Simulation summary

According to r2SCAN meta-GGA, Ca2Bi2AlBO8 [Cm] (remark: doubtful) has a hole eff. mass (directional harmonic avg.) of 2.950 mₑ.